| Crystal | Space group | Case | Theory | Result | experiment |
|---|---|---|---|---|---|
| WSSe | - | neutral sulfur-on-tungsten antisite in a sheet, supercell of 36 atoms | PBE | thickness excluding van der Waals radii 3.391 Å; mean outward displacement of first-shell atoms from the defect site 0.073 Å; largest host-atom relaxation distance 0.186 Å | - |
| triclinic ordered TaWSe3.5Te0.5 | P1 | chlorine dopant on a selenium site (site 6 of 7), site fraction 1/14 | r²SCAN+D3(BJ) | a-axis length 3.392 Å; lattice constant b 5.868 Å; cell length c 13.56 Å; average bond length at the dopant site (3 nearest neighbors) 2.535 Å; ΔV_atom/V_atom -0.896 % | - |
| rhombohedral NbWS4 | R3m | neutral sulfur vacancy defect (site 1 of 4), pure-element reservoirs, 24-atom supercell | PBE+D3(BJ) | energy of formation 3.8 eV | - |
| trigonal ZnSiN2 | P3m1 | (11-20) facet, 6.1 Å slab | r²SCAN | computed minimum direct band gap 1.653 eV | - |
| Ca2N | - | (11-20) film, about 9 Å thick, with Mg for the outermost Ca | PBE | work function φ 3.2 eV | - |
| tetragonal ordered NaReAs0.5P0.5 | P4mm | neutral arsenic vacancy defect, +3% biaxial strain in the (001) plane, 24-atom supercell | optB88-vdW | N(E) within ~0.4 eV of EF 0.596 states/eV per atom | - |
| Janus SnSSe | P3m1 | two-dimensional (2D) nanosheet, 1 monolayer | PBE+D3(BJ) | cleavage energy 0.3 J/m^2 | - |
| chalcopyrite AgGaS2 | I-42d | - | r²SCAN | computed band gap Eg 1.5 eV | band gap 2.67 eV |